## PdGa$_5$/AlN(0001) metal-semiconductor junction
r²SCAN with HSE06 band edges results
remark: this method failed its lab check
n-type barrier height: 2.57 eV
p-type barrier height: 3.04 eV